Calculated properties

LAK + Boltzmann transport with a constant mean free path gives ZrCd [P4/nmm, tetragonal] (r2SCAN-relaxed structure) (remark: the same calculation in r2SCAN missed its lab check) an apparent carrier density from the size of the mean Hall coefficient at 295 K of 2.34 ×10²² cm⁻³ and a Hall mobility at 295 K per nm of mean free path of 1.98 cm²/(V s).
HSE06 + Boltzmann transport with a constant mean free path predicts that Nb2Se [C2/m] (r2SCAN structure, axes b < c < a) (remark: the same calculation in r2SCAN missed its lab check) has an apparent carrier density from the size of the mean Hall coefficient at 295 K of 0.863 ×10²² cm⁻³ and a Hall mobility at 295 K per nm of mean free path of 2.79 cm²/(V s).
r2SCAN+SOC + Boltzmann transport with a constant mean free path predicts that YNi₄P₂ [P4₂/mnm, tetragonal] (r2SCAN-relaxed structure) (remark: the same calculation in r2SCAN missed its lab check) has an apparent carrier density from the size of the mean Hall coefficient at 295 K of 2.16 ×10²² cm⁻³ and a Hall mobility at 295 K per nm of mean free path of 1.69 cm²/(V s).
LAK + Boltzmann transport with a constant mean free path gives BaAl2Si2 [I4/mmm] (r2SCAN structure) (remark: the same calculation in r2SCAN missed its lab check) an apparent carrier density from the size of the mean Hall coefficient at 295 K of 0.538 ×10²² cm⁻³ and a Hall mobility at 295 K per nm of mean free path of 2.58 cm²/(V s).
r2SCAN + Boltzmann transport with a constant mean free path predicts that Hf₂Si [I4/mcm, tetragonal] (r2SCAN-relaxed structure) (remark: this method missed its lab check; so anisotropic that a polycrystal's value can lie far from the mean) has an apparent carrier density from the size of the mean Hall coefficient at 295 K of 1.32 ×10²² cm⁻³ and a Hall mobility at 295 K per nm of mean free path of 2.32 cm²/(V s).
r2SCAN + Boltzmann transport with a constant mean free path gives B2 YCd (r2SCAN-relaxed structure) (remark: this method missed its lab check) an apparent carrier density from the size of the mean Hall coefficient at 295 K of 3.94 ×10²² cm⁻³ and a Hall mobility at 295 K per nm of mean free path of 1.23 cm²/(V s).
r2SCAN+SOC + Boltzmann transport with a constant mean free path predicts that WNiP [P-62m] (r2SCAN structure) (remark: the same calculation in r2SCAN missed its lab check) has an apparent carrier density from the size of the mean Hall coefficient at 295 K of 1.29 ×10²² cm⁻³ and a Hall mobility at 295 K per nm of mean free path of 2.74 cm²/(V s).
HSE06 + Boltzmann transport with a constant mean free path gives pyrite-type RhSe₂ (r2SCAN-relaxed structure) (remark: the same calculation in r2SCAN missed its lab check) an apparent carrier density from the size of the mean Hall coefficient at 295 K of 2.69 ×10²² cm⁻³ and a Hall mobility at 295 K per nm of mean free path of 1.93 cm²/(V s).